[DFT-HSE06] InMg2Rh3 [Cmmm, no. 65]: lowest Γ-point phonon frequency excluding acoustic modes (imaginary reported as negative) = 90.75 cm-1
[PET-OMat-S (machine-learned potential)] CsH2RbS2 [Pm, no. 6], under biaxial strain of -0.75% in the (100) plane: lowest Γ-point phonon frequency excluding acoustic modes (imaginary reported as negative) = 35.30 cm-1